Calculated properties

Calculations on the reaction Cl* + H* → HCl(g) (recombinative desorption) at the two atoms of one dimer (Si-Cl and Si-H) on otherwise H-covered 2×1 Si(001) under an in-plane strain of −3.0% (2.22 nm² cell) with r2SCAN+rVV10 (remark: this method missed its lab check on barriers; the saddle may be that of another motion) yield an activation barrier of 2.78 eV, a reverse barrier (from the adsorbed products) of 0.02 eV and an overall barrier (largest rise from any state to a later one, desorption included) of 3.05 eV.

Calculations on the reaction PCl3 → PCl2* + Cl* (opening one of the surface's Si-O bonds) on dried amorphous SiO2 surface exposing strained Si sites (free OH density 1.4 nm⁻²) (1.45 nm² cell) with rev-vdW-DF2//r2SCAN+rVV10 (remark: r2SCAN+rVV10 missed its lab check on barriers; one patch of a glass that a learned potential made; the slab has a lower form) yield an activation barrier (from the adsorbed state) of 0.50 eV and a transition-state energy (relative to the separated reactants) of -0.03 eV.